formula  symmetry  case  functional  result
Th2AsP  P4/mmm  -  r²SCAN  density 10.09 g/cm³; average nearest-neighbor distance ⟨dNN⟩ 3.123 Å; average distance d_avg from P to the 8 nearest atoms 3.123 Å; average distance d_avg from As to the 8 nearest atoms 3.123 Å
ordered CdAs0.5P1.5  C2, No. 5  -  DFT-LDA  CBM effective mass 0.27 m_0
ZrRuP  P31m  neutral Ru-on-P antisite (next to 6 Ru and 3 Zr), 27-atom cell, from the pure elements  MACE-MPA-0 (machine-learned potential)  E_f 2.73 eV
Co3NiPd4  R-3m, No. 166  -  EAM (force field)  Voigt–Reuss–Hill shear modulus 59.90 GPa; aggregate Young's modulus Y (VRH) 162.0 GPa; elastic stiffness constant C11 279.9 GPa; elastic stiffness constant C12 141.2 GPa; elastic stiffness constant C13 124.8 GPa; elastic stiffness constant C33 298.9 GPa
Mg5Al3  Amm2, No. 38  -  MACE-MPA-0 (machine-learned potential)  incompressibility 50 GPa
ordered LiTa0.5Nb0.5O3  R3, No. 146  tungsten-for-tantalum substitution, 1 in 4  DFT-LDA  lattice constant a 5.081 Å; c-axis lattice parameter 13.66 Å; average distance from the dopant site to its 6 nearest neighbors 1.932 Å; relative variation of the volume per atom -0.076 %
In2GaSb3(11-20) slab  P3m1, No. 156  9.0 Å film  r²SCAN  CBM depth below vacuum 3.87 eV
Cu3Sn  P63/mmc  -  GGA-PBEsol  electronic DOS in a window of about ±0.4 eV centered on the Fermi energy 0.277 states/eV per atom
marcasite iron ditelluride  -  -  GGA-PBE  electronic DOS in a window of about ±0.4 eV centered on the Fermi energy 0.317 states/eV per atom
Rb4Pd3Ni3S8  C2, No. 5  aluminum-for-nickel substitution (site 3 of 3), 1 in 6  r²SCAN  ΔE_sub -0.27 eV
Ga2NAs(11-20) slab  P3m1, No. 156  9.0 Å film  GGA-PBEsol  ionisation energy 4.70 eV
ordered Zr0.2Ti0.8N  Immm, No. 71  -  GGA-PBEsol  volume per atom 9.8 A^3/atom